Computed values

Within r²SCAN, Ag₄TiMg in Cmmm (-0.75% uniaxial strain along [100]) is found to have a longest distance from Ag to its first shell of neighbours of 2.997 Å and a mean transverse strain of 0.167 %.
Within r²SCAN, Sn₂Ag₅ in P-1 (-1.6% biaxial strain in the (010) plane) is found to have a longest distance from Ag to its first shell of neighbours of 3.204 Å and a strain normal to the (010) plane of 2.604 %.